{"compound": "tetragonal AuGeP2", "space_group": "I-42d", "method": "PET-OMat-S (machine-learned potential)", "remark": "without LO-TO splitting", "highest zone-center phonon frequency [cm-1]": 339}
{"compound": "Ti2Pt3Zn", "space_group": "C2/m", "method": "GGA-PBEsol", "remark": "without LO-TO splitting", "highest zone-center phonon frequency [cm-1]": 278}